trigonal Bi₄GeSTe₆ (space group P-3m1) | r2SCAN+rVV10 | computed direct band gap 0.594 eV